Q: What does transition-state theory on rev-vdW-DF2//r2SCAN+rVV10 (no better than guessing on published processes) give for the initial uptake of MoCl5 after the inhibitor iodoethane (100 Pa; a full layer wherever it stays) on uncovered W(110) vs. NH2/NH-terminated amorphous Si3N4 (4.3 and 4.3 per nm² respectively) (gas-phase precursor at a pressure of 10 Pa) (remark: this method missed its lab check on sticking probabilities; first steps on ideal surfaces, not a film's selectivity; one patch of a glass that a learned potential made; the slab has a lower form; this approach missed its lab check on selectivity; uptake on Si3N4 may be too high; uptake on W(110) is rough)?
A: The log10 of the uptake rate ratio of W(110) to Si3N4 at 250 °C is 0.0.